Calculated properties

Q: What does VASP (r2SCAN) give for Si with 5×10¹⁶ cm⁻³ B at +0.6% strain (remark: the next with an even envelope)?
A: The ΔE to the next level is 24.8 meV.